With r2SCAN+rVV10, we obtain for V2CN (R-3m) a net magnetic moment of 0.00 μB per atom.
With r2SCAN, we obtain for the Th-Cu-Au compound ThCuAu2 (Pmmn, No. 59) a net magnetic moment of 0.00 μB per atom.
Calculations on gadolinium ruthenium phosphide (Gd4RuP3) (Pm-3m, No. 221) with r2SCAN (remark: the magnetic order is undecided) yield a net magnetic moment of 3.44 μB per atom.
With r2SCAN, we obtain for lutetium cobalt germanide (LuCoGe3) (Cmmm, No. 65) a net magnetic moment of 0.00 μB per atom.
Calculations on ZrNF (Fdd2, No. 43) with r2SCAN yield a net magnetic moment of 0.00 μB per atom.
Calculations on CsAlTiO4 (F-43m) with r2SCAN yield a net magnetic moment of 0.00 μB per atom.
With r2SCAN, we obtain for Mn3GaAl5Ge (Cmcm) (remark: the magnetic order is undecided) a net magnetic moment of 0.26 μB per atom.
Calculations on the Ba-Y-Pd compound BaYPd2 (Pmmn, No. 59) with r2SCAN yield a net magnetic moment of 0.00 μB per atom.
With r2SCAN, we obtain for KRaBaPt (P3m1) a net magnetic moment of 0.00 μB per atom.
Calculations on WSiO5 (P4/n, No. 85) with r2SCAN+rVV10 yield a net magnetic moment of 0.00 μB per atom.
With r2SCAN+rVV10, we obtain for lithium cadmium chloride (Li2Cd3Cl8) (R-3m, No. 166) a net magnetic moment of 0.00 μB per atom.
Calculations on Na10Li18Si7O28 (P1) with r2SCAN yield a net magnetic moment of 0.00 μB per atom.
Calculations on ThPtInGe2 (I4mm) with r2SCAN+rVV10 yield a net magnetic moment of 0.00 μB per atom.
With r2SCAN, we obtain for Mg7O8H2 (P-3m1, No. 164) a net magnetic moment of 0.00 μB per atom.
Calculations on the K-Rh-Pb compound KRh2Pb2 (I4/mmm, No. 139) with PBE yield a net magnetic moment of 0.00 μB per atom.
Calculations on iridium copper arsenide (IrCuAs4) (P2/m, No. 10) with r2SCAN+rVV10 yield a net magnetic moment of 0.00 μB per atom.
With r2SCAN, we obtain for lithium lanthanum titanium oxide (LiLaTi2O6) (Cmcm, No. 63) a net magnetic moment of 0.00 μB per atom.
With r2SCAN, we obtain for orthorhombic NiTiSi a net magnetic moment of 0.00 μB per atom.
With r2SCAN+rVV10, we obtain for lutetium niobium oxide (LuNbO4) (Cmm2, No. 35) a net magnetic moment of 0.00 μB per atom.
Calculations on strontium palladium chloride (SrPdCl4) (I4/mcm, No. 140) with r2SCAN yield a net magnetic moment of 0.00 μB per atom.
Calculations on mercury zinc oxide (HgZnO2) (P42/mmc, No. 131) with r2SCAN+rVV10 yield a net magnetic moment of 0.00 μB per atom.
With r2SCAN, we obtain for Hf5Ge3Si (P63/mcm) a net magnetic moment of 0.00 μB per atom.
With r2SCAN, we obtain for zirconium rhenium silicide (ZrReSi) (P-62m, No. 189) a net magnetic moment of 0.00 μB per atom.
With HSE06+D3, we obtain for BaPb(BO3)2 (R-3) a net magnetic moment of 0.00 μB per atom.